* rhombohedral Ir₃Sc₄ [R3̄m], Nb substituting for Sc (7-fold site), 1 in every 16 substituted: PBEsol DOS within ~0.4 eV of EF 0.495 states/eV per atom
* tetragonal Ga₂ZnZr [P4/mmm]: WC DOS within ~0.4 eV of EF 0.259 states/eV per atom
* tetragonal Al₂Mo₅Ti [P4̄m2], neutral Ti-on-Al antisite defect, periodic cell with 32 atoms: r2SCAN DOS within ~0.4 eV of EF 0.576 states/eV per atom
* Co4NiAl3 [Cmmm]: r2SCAN DOS within ~0.4 eV of EF 0.495 states/eV per atom, spin polarisation in the vicinity of the Fermi level -1.23 %, maximum spin magnetic moment on a single atom 0.793 μB